Q: What does LAK on r²SCAN geometries give for an O atom (bonded to 2 Ga and 1 Zn; 3.18 Å from the defect) at an O vacancy (charge +2; the missing O was bonded to 1 In and 2 Ga; nearest metals Ga at 2.4 Å, In at 2.5 Å, Ga at 2.9 Å, Ga at 2.9 Å and Ga at 3.3 Å) in In-Ga-Zn oxide (amorphous, 1:4:1 metal atomic ratio) (remark: such values missed their lab check; a learned potential made the glass)?
A: The nuclear quadrupole coupling constant C_Q of ¹⁷O is 5.58 MHz.

Task: estimate the rev-vdW-DF2 result for CCHO(ads) → CCO(ads) + H(ads) on the Mo(321) surface.
Answer: breaking C-H bond distance at the TS 1.58 angstrom, transition-state imaginary-mode wavenumber with immobile slab atoms, sign dropped 913 cm^-1, q_Bader(ads) at the TS -1.77 e and ZPE correction to the forward barrier -0.17 eV

Q: What does PBE0-D3(BJ)//ωB97X-D3(BJ) give for the gas-phase dissociative ionization e⁻ + SiCl2(NEtMe) → SiCl(NEtMe) + Cl⁺ + 2 e⁻ (remark: not checked against measurements)?
A: The thermochemical reaction threshold ΔE(0 K) is 15.82 eV.

Task: estimate the scalar-relativistic MP2 result for a two-atom system of uncharged Ge and Mo in free space (head-on impact, CM-frame energies, lowest electronic state obtained) (remark: not checked against measurements).
Answer: r_min at 1000 eV 0.616 angstrom

Q: What does r²SCAN+rVV10 give for a vacuum-separated ZrO2 (110) slab containing 16 cation planes and constructed from the non-centrosymmetric orthorhombic structure (space group Pca2_1) (polar axis along c, clean surfaces) (remark: not checked against measurements)?
A: The mean interplanar spacing of cation planes 1 and 2 over both film surfaces, indexed from each surface inwards is 1.329 angstrom, the mean interplanar spacing of cation planes 2 and 3 over both film surfaces, indexed from each surface inwards is 2.207 angstrom, the mean interplanar spacing of cation planes 3 and 4 over both film surfaces, indexed from each surface inwards is 1.526 angstrom, the mean interplanar spacing of cation planes 4 and 5 over both film surfaces, indexed from each surface inwards is 2.086 angstrom, the mean interplanar spacing of cation planes 5 and 6 over both film surfaces, indexed from each surface inwards is 1.583 angstrom and the mean interplanar spacing of cation planes 6 and 7 over both film surfaces, indexed from each surface inwards is 2.058 angstrom.

Q: What does r²SCAN ΔSCF on r²SCAN+rVV10 geometries give for a C atom (in C12H15HfS; bonded to 3 C and Hf; one of 2 alike) of the adsorbed product of the step O-Hf(MeCp)2(OMe)* + H2S → O-Hf(MeCp)2(SH)* + MeOH (earlier: Hf(MeCp)2Me(OMe) binds at O-H and loses Me as CH4) on (101)-oriented α-cristobalite SiO2 with a single-silanol surface concentration of 4.9 × 10¹⁴ cm⁻² (0.61 nm⁻² coverage) (remark: its lab check passed, but had no case like this; the product may have lower forms)?
A: The C 1s binding energy (referenced to the vacuum level of the adsorbate-free surface, calibrated to one measured line) is 290.29 eV.

Task: estimate the ωB97X-D3(BJ) result for gaseous GeMe2Cl⁻ (singlet, anion of: chlorodimethylgermanium).
Answer: net Hirshfeld charge on the Ge atom -0.07 e, Hirshfeld partial charge on each Me ligand -0.27 e and net Hirshfeld charge on the Cl atom -0.40 e

Q: What does CCSD(T)//ωB97X-D3(BJ) give for the gas-phase dissociative electron attachment e⁻ + RuFCl → RuF⁻ + Cl (remark: not checked against measurements)?
A: The thermochemical reaction threshold ΔE(0 K) is 2.80 eV.